Computed values

r2SCAN predicts that HfNbZn2 (space group P4/mmm) has an incompressibility of 135 GPa. r²SCAN+rVV10 gives C14H16CoN6O4S2 (space group P-1) an incompressibility of 15 GPa. r2SCAN predicts that MgZr5Al3 (space group P63/mcm) has an incompressibility of 101 GPa. r²SCAN+rVV10 gives yttrium indium hafnium selenide (Y3In3HfSe8) (space group R-3m) an incompressibility of 37 GPa. r2SCAN gives calcium aluminum phosphide (Ca3AlP3) (space group Pnma) an incompressibility of 55 GPa. r2SCAN gives WMo (space group Cmme) an incompressibility of 296 GPa. r2SCAN predicts that Sc3IrPd2Sn3 (space group P-62m) has an incompressibility of 121 GPa. r²SCAN+rVV10 predicts that C9H10EuN3O9 (space group P-1) has an incompressibility of 24 GPa. r2SCAN gives RbBe2(BO3)F2 (space group R32) an incompressibility of 56 GPa. r²SCAN+rVV10 gives C16H12CoN8 (space group P-1) an incompressibility of 20 GPa. r2SCAN predicts that Ca3Ni6Sn5 intermetallic (space group Immm) has an incompressibility of 82 GPa. r2SCAN gives lanthanum zinc silicide (LaZnSi) (space group P-6m2) an incompressibility of 81 GPa.